Q: What does rev-vdW-DF2//r²SCAN+rVV10 give for (1,3-cyclohexadiene)(p-cymene)ruthenium adsorbed on a full inhibitor layer of aniline (bound by aniline → C6H6N* + ½ H2; 4.5 per nm²) on bare TiN(100) slab (simulation cell cross-section 1.78 nm²) (remark: not checked against measurements)?
A: The ΔE_ads for the molecularly adsorbed state (negative = stable) is -0.55 eV.

Q: What does rev-vdW-DF2//r²SCAN+rVV10 give for the reaction HfCl4 → HfCl3* + Cl* at a full inhibitor layer of pivalic acid (bound by tBuCOOH + OH* → C5H9O2* + H2O; 3.3 per nm²), less one molecule per cell, on a-HfO2 with a surface OH coverage of 6.7 per nm² (simulation cell cross-section 1.19 nm²) (remark: not checked against measurements; in the adsorbed product the ligand only bridges to the surface; one patch of a glass that a learned potential made)?
A: The energy of the adsorbed products relative to the separated reactants is -1.61 eV.

Task: estimate the transition-state theory on HSE06-D3(BJ)//r²SCAN+rVV10 result for the reaction Ge-H* + Ru(EtCp)2 → Ge-Ru(EtCp)* + EtCpH (Ru(EtCp)2 = bis(ethylcyclopentadienyl)ruthenium) on Si0.5Ge0.5(100)-(2×1) slab with one H adsorbed on each atom of the surface dimers (supercell area 1.22 nm², p_gas = 10 Pa) (remark: r2SCAN+rVV10 missed its lab check on sticking probabilities; one random arrangement of the alloy).
Answer: Arrhenius Ea of the reaction from the adsorbed state at 250 °C 1.98 eV, log10 of the forward rate constant from the adsorbed state (s⁻¹) at 250 °C -6.4, common logarithm of the rate coefficient for the reverse process (per second) at 250 °C 6.4 and log10 of the reaction probability at 250 °C -16.9

Q: What does optB88-vdW//r²SCAN+rVV10 give for the reaction Hf(NEtMe)4 → C12H31HfN4* + H* (by C-H scission; Hf(NEtMe)4 = tetrakis(ethylmethylamido)hafnium) on bare NiAl(110) slab (simulation cell cross-section 0.92 nm²) (remark: not checked against measurements)?
A: The energy of the adsorbed products relative to the separated reactants is -1.66 eV.

Q: What does rev-vdW-DF2//r²SCAN+rVV10 give for the reaction Hf(MeCp)2Me(OMe) → Hf(MeCp)2(OMe)* + Me* (Hf(MeCp)2Me(OMe) = methoxo(methyl)bis(methylcyclopentadienyl)hafnium) on H/Ru(0001) (θ = 1 ML, fcc hollows) (simulation cell cross-section 1.01 nm²) (remark: r2SCAN+rVV10 missed its lab check on barriers; from a constrained structure, not a true saddle)?
A: The ETS relative to the separated reactants is 0.17 eV.

Q: What does r²SCAN+rVV10 give for the reaction Ru(chd)(CO)3 → RuC9H8O3* (in which its C bonds to the surface's N; Ru(chd)(CO)3 = tricarbonyl(1,3-cyclohexadiene)ruthenium) on distorted bare cubic TaN(100) surface (simulation cell cross-section 1.54 nm²) (remark: not checked against measurements; a structure isn't fully relaxed; the ideal slab's distortion is peculiar to this cell)?
A: The energy of the adsorbed products relative to the separated reactants is -2.90 eV.

Task: estimate the transition-state theory on optB88-vdW//r²SCAN+rVV10 result for the reaction C4H7O* → C4H6O + H* at a full inhibitor layer of butanal (bound by butanal → C4H7O* + ½ H2; 5.4 per nm²) on clean Pt(111) surface (simulation cell cross-section 1.67 nm²) (remark: r2SCAN+rVV10 missed its lab check on layers' densities and losses; the reference surface relaxed to a lower form).
Answer: Arrhenius activation energy of the forward reaction at 250 °C 1.01 eV, lg(k_forward/s⁻¹) at 250 °C 3.1 and common logarithm of the rate coefficient for the reverse process (per second) at 250 °C 7.1

Task: estimate the transition-state theory on r²SCAN+rVV10 result for the reaction C4H7O* → C3H7* + CO* at a full inhibitor layer of butanoic acid (bound by nPrCOOH → C4H7O* + O* + ½ H2; 4.0 per nm²) on bare W(110) (1.48 nm² cell) (remark: this method missed its lab check on layers' densities and losses; faster ways of decomposing weren't searched; the product can fall back, so it assumes a further step that takes 1 s; the products may lie far above their lowest places; with estimated vibrations).
Answer: log10 of the net rate per site in s⁻¹ at 150 °C, for this reaction in the absence of competing ones -19.9

Q: What does rev-vdW-DF2//r²SCAN+rVV10 give for the reaction Si(OH)(OtBu)3 → Si(OH)(OtBu)2* + OtBu* (Si(OH)(OtBu)3 = tris(tert-butoxy)(hydroxy)silane) at a full inhibitor layer of butanethiol (bound by BuSH → C4H9S* + ½ H2; 5.9 per nm²) on clean Mo(110) surface (simulation cell cross-section 1.54 nm²) (remark: not checked against measurements; a structure isn't fully relaxed; a surface atom is drawn up, over an unknown barrier; from a constrained structure, not a true saddle)?
A: The ETS relative to the separated reactants is 9.86 eV, the energy barrier with respect to the adsorbed state is 10.42 eV and the transition-state destabilization by the inhibitor (positive if raised), inhibited minus uninhibited surface at their respective best sites is 11.26 eV.

Task: estimate the transition-state theory on rev-vdW-DF2//r²SCAN+rVV10 result for the reaction Ru(tmm)(CO)3 → Ru(tmm)(CO)2* + CO (Ru(tmm)(CO)3 = tricarbonyl(trimethylenemethane)ruthenium) at a full inhibitor layer of (dimethylamino)trimethylsilane (bound by SiMe3(NMe2) + H* → SiC3H9* + C2H7N; 2.8 per nm²) on hydroxylated wz-ZnO(0001) slab with a bridging OH surface density of 5.6 nm⁻² (supercell area 1.44 nm², p_gas = 10 Pa) (remark: not checked against measurements; a structure isn't fully relaxed; from a constrained structure, not a true saddle; the final products' energy is unknown; the polar slab has an unscreened field; with estimated vibrations).
Answer: log10 of the net rate per site in s⁻¹ at 150 °C, for this reaction in the absence of competing ones -41.6, log10 of the net rate per site in s⁻¹ at 250 °C, for this reaction in the absence of competing ones -33.9 and log10 of the net rate per site in s⁻¹ at 350 °C, for this reaction in the absence of competing ones -28.6

Task: estimate the r²SCAN+rVV10 result for MoO2Cl2 adsorbed on GaN(0001) slab in which three of every four top gallium atoms carry OH and the fourth carries H2O (simulation cell cross-section 1.05 nm²) (remark: includes a rearrangement of the surface; the polar slab has an unscreened field; the slab has a lower form).
Answer: difference in cell dipole moment, after minus before adsorption (positive if its positive end points outward) -0.41 e Å, ZPE correction to E_ads 0.02 eV and molar entropy of adsorption (harmonic) at 250 °C and 1 bar -223 J/(mol K)

Q: What does optB88-vdW//r²SCAN+rVV10 give for the reaction Mo(C6H6)(C6H5)* + H2 → Mo(C6H5)(H2)* + C6H6 (with the co-reactant's H-H bond parted) on Cu2O(100) with 5.6 bridging OH per nm² (a model of copper's native oxide), carrying the product of Mo(C6H6)2 → C12H11Mo* + H* (by C-H scission) (simulation cell cross-section 1.43 nm²) (remark: not checked against measurements; a higher saddle may lie on the way; a lower path may exist; an approximate top, which may be no true saddle; an unconfirmed saddle; the precursor's own reaction is doubtful)?
A: The energy barrier with respect to the adsorbed state is 1.34 eV and the ETS relative to the separated reactants is 1.22 eV.

Q: What does optB88-vdW//r²SCAN+rVV10 give for the reaction Ru(dmpd)2 → C14H21Ru* + H* (by C-H scission; Ru(dmpd)2 = bis(2,4-dimethylpentadienyl)ruthenium) at a full inhibitor layer of aniline (bound by aniline → C6H6N* + ½ H2; 5.4 per nm²), less one molecule per cell, on clean Cu(111) surface (simulation cell cross-section 1.48 nm²) (remark: not checked against measurements)?
A: The ETS relative to the separated reactants is 2.58 eV, the energy barrier with respect to the adsorbed state is 3.34 eV and the transition-state destabilization by the inhibitor (positive if raised), inhibited minus uninhibited surface at their respective best sites is 2.21 eV.

Q: What does r²SCAN+rVV10 give for bis(hexafluoroacetylacetonato)copper adsorbed on a full inhibitor layer of (dimethylamino)trimethylsilane (bound by SiMe3(NMe2) + H* → SiC3H9* + C2H7N; 2.8 per nm²) on amorphous SiO2 with 4.1 OH per nm² (1.45 nm² cell) (remark: not checked against measurements; crowded by its periodic images; one patch of a glass that a learned potential made; the slab has a lower form)?
A: The ΔE_ads for the molecularly adsorbed state (negative = stable) is -0.87 eV.

Q: What does r²SCAN+rVV10 give for MoCl5 adsorbed on OH/H-terminated Si(100)-(2×1) (one of each per dimer, all OH on the same side of the dimer row) (simulation cell cross-section 1.18 nm²) (remark: a lower, reacted state exists; includes a surface proton's move)?
A: The difference in cell dipole moment, after minus before adsorption (positive if its positive end points outward) is -0.92 e Å, the ZPE correction to E_ads is 0.00 eV and the molar entropy of adsorption (harmonic) at 250 °C and 1 bar is -216 J/(mol K).

Task: estimate the HSE06-D3(BJ)//r²SCAN+rVV10 result for the reaction Ru(tmm)(CO)3 → Ru(tmm)(CO)2* + CO (Ru(tmm)(CO)3 = tricarbonyl(trimethylenemethane)ruthenium) at a full inhibitor layer of bis(dimethylamino)dimethylsilane (bound by SiMe2(NMe2)2 + H* → SiC4H12N* + C2H7N; 2.0 per nm²) on Mo native oxide, modeled as a-MoO3 with 4.1 OH/nm² (simulation cell cross-section 1.46 nm²) (remark: not checked against measurements; a structure isn't fully relaxed; from a constrained structure, not a true saddle; one patch of a glass that a learned potential made).
Answer: ETS relative to the separated reactants 1.62 eV, energy barrier with respect to the adsorbed state 2.17 eV and transition-state destabilization by the inhibitor (positive if raised), inhibited minus uninhibited surface at their respective best sites 0.59 eV

Task: estimate the optB88-vdW//r²SCAN+rVV10 result for the reaction Mo(PhEt)* + H2 → Mo(H2)* + PhEt (with the co-reactant's H-H bond parted) on hydroxylated monoclinic ZrO2(-111), with 4.5 bridging OH per nm², carrying the product of Mo(PhEt)2 → Mo(PhEt)* + PhEt (simulation cell cross-section 1.33 nm²) (remark: not checked against measurements; the precursor's own reaction is doubtful).
Answer: reaction energy including product desorption, relative to the separated reactants 1.85 eV and ΔE_rxn (separated reactants → separated products, surface annealed) 1.75 eV

Task: estimate the transition-state theory on optB88-vdW//r²SCAN+rVV10 result for the reaction C6H17N2Si* → CH2* + C5H15N2Si* at a full inhibitor layer of bis(dimethylamino)dimethylsilane (bound by SiMe2(NMe2)2 → SiC6H17N2* + ½ H2; 0.7 per nm²) on bare Co(0001) (1.47 nm² cell) (remark: r2SCAN+rVV10 missed its lab check on layers' densities and losses; with estimated vibrations).
Answer: Arrhenius activation energy of the forward reaction at 250 °C 0.21 eV, lg(k_forward/s⁻¹) at 250 °C 10.9 and log10 of the forward rate per site in s⁻¹ at 250 °C, ignoring the reverse reaction 10.9

Q: What does optB88-vdW//r²SCAN+rVV10 give for the reaction MoO2Cl2 → MoOCl2* + O* at a full inhibitor layer of butanethiol (bound by BuSH → C4H9S* + ½ H2; 7.0 per nm²) on clean Rh(111) surface (simulation cell cross-section 0.99 nm²) (remark: not checked against measurements; an inhibitor lifts off the surface, over an unknown barrier; from a constrained structure, not a true saddle; includes a rearrangement of the surface; its electronic state is in doubt; r2SCAN+rVV10's magnetism here may be an artefact; the inhibitors move aside, over an unknown barrier)?
A: The ETS relative to the separated reactants is 4.85 eV, the energy barrier with respect to the adsorbed state is 5.43 eV and the transition-state destabilization by the inhibitor (positive if raised), inhibited minus uninhibited surface at their respective best sites is 5.90 eV.

Task: estimate the transition-state theory on r²SCAN+rVV10 result for the reaction Ru(EtCp)* + H2 → RuH* + EtCpH on AlN(0001), with NH2 on three in four of the top Al atoms and NH3 on the rest, carrying the product of N-H* + Ru(EtCp)(NC4H4) → N-Ru(EtCp)* + pyrrole (supercell area 1.00 nm², p_gas = 10 Pa) (remark: not checked against measurements; a higher saddle may lie on the way; the polar slab has an unscreened field; the precursor's own reaction is doubtful; with estimated vibrations).
Answer: log10 of the forward prefactor in s⁻¹ at 250 °C, with the adsorbed state as the initial state 10.2 and log10 of the forward rate constant from the adsorbed state (s⁻¹) at 250 °C -0.8

Task: estimate the transition-state theory on rev-vdW-DF2//r²SCAN+rVV10 result for the reaction C8H18O3P* + H* → C8H18 + HO3P* at a full inhibitor layer of octylphosphonic acid (bound by OctPO3H2 + NH2* → PC8H18O3* + NH3; 4.3 per nm²) on NH2/NH-terminated amorphous Si3N4 (4.3 NH2/nm², 4.3 NH/nm²) (simulation cell cross-section 1.16 nm²) (remark: r2SCAN+rVV10 missed its lab check on layers' densities and losses; its edge-sharing tetrahedra may be unusually reactive; one patch of a glass that a learned potential made; other bonds change too; the slab has a lower form).
Answer: common logarithm of the rate coefficient for the reverse process (per second) at 250 °C 10.6

Q: What does transition-state theory on optB88-vdW//r²SCAN+rVV10 give for the reaction Mo(PhEt)(PhEt·H)* + H2 → MoH(PhEt)* + PhEt·H2 on a-Al2O3 at 7.2 OH nm⁻² with surface-bound O-Mo(PhEt)(PhEt·H)* from the bis(ethylbenzene)molybdenum + O-H* step that moves H onto a PhEt ring (supercell area 2.22 nm², p_gas = 10 Pa) (remark: not checked against measurements; one patch of a glass that a learned potential made; the slab has a lower form; with estimated vibrations)?
A: The Arrhenius activation energy for desorption of the gaseous product at 250 °C is 1.28 eV and the log10 of the first-order rate constant for desorption of the gaseous product in s⁻¹ at 250 °C is 7.2.

Q: What does rev-vdW-DF2//r²SCAN+rVV10 give for H2 adsorbed on amorphous TiO2 surface model with OH at 4.1 nm⁻² and a bound Mo(C6H6) species produced from Mo(C6H6)2 with loss of C6H6 (simulation cell cross-section 1.46 nm²) (remark: not checked against measurements; one patch of a glass that a learned potential made; the precursor's own reaction is doubtful)?
A: The ΔE_ads for the molecularly adsorbed state (negative = stable) is -0.61 eV.

Task: estimate the r²SCAN+rVV10 result for the reaction Hf(NMe2)4 → Hf(NMe2)3* + NMe2* (Hf(NMe2)4 = tetrakis(dimethylamido)hafnium) at a full inhibitor layer of (dimethylamino)trimethylsilane (bound by SiMe3(NMe2) → SiC5H14N* + H*; 2.7 per nm²) on bare CoSi2(111) slab with a Si-Co-Si top trilayer (simulation cell cross-section 1.10 nm²) (remark: not checked against measurements; a surface atom is drawn up, over an unknown barrier; from a constrained structure, not a true saddle).
Answer: ETS relative to the separated reactants 3.12 eV, energy barrier with respect to the adsorbed state 3.87 eV and transition-state destabilization by the inhibitor (positive if raised), inhibited minus uninhibited surface at their respective best sites 6.43 eV